Simulation summary

Task: estimate the rev-vdW-DF2//r2SCAN+rVV10 result for the reaction N-H* + MoCl5 → N-MoCl4* + HCl on aminated monoclinic HfO2(001), with 3.8 bridging NH2 and 3.8 bridging OH per nm² (1.06 nm² cell) (remark: r2SCAN+rVV10 missed its lab check on barriers; other bonds change too; the adsorbed molecule has a nearly broken bond; the slab has a lower form).
Answer: activation barrier (from the adsorbed state) 0.91 eV